Compound & Space group & System & Method & Result \\
\hline
RbTaCl6 & #148 & - & r²SCAN+rVV10 & density 3.71 g/cm³; energy above competing phases 8 meV/atom; cohesive energy 4.02 eV/atom \\
YNiB4 & #139 & - & DFT (r2SCAN) & calculated band gap 0.0 eV \\
Li2CdGeS4 & Pmn21 & neutral S vacancy, S-rich & r²SCAN+rVV10 & defect formation energy 2.3 eV \\
NaLaW2O8 & I-4 & (112) surface & r²SCAN+rVV10 & semilocal ionisation energy 7.92 eV; semilocal electron affinity 3.22 eV \\
DyPtIn & #62 & - & DFT (r2SCAN) & shear modulus 30 GPa; Young's modulus 83 GPa \\
Ti15ReS32 & #8 & - & DFT (r2SCAN) & shear modulus 33 GPa; Young's modulus 80 GPa \\
CdNi8Co3(PO4)8 & #1 & - & r²SCAN+U & shear modulus 53 GPa; Young's modulus 136 GPa \\
CaMg4Au2(201) & #136 & - & DFT (r2SCAN) & surface energy 0.9 J/m2 \\